First-principles data

| crystal | system | theory | DOS within ~0.2 eV of EF [states/eV per atom] |
|---|---|---|---|
| IrCoSi₂ | (001) thin film, ca. 9 Å thick, outermost iridium exchanged for platinum | PBE | 0.438 |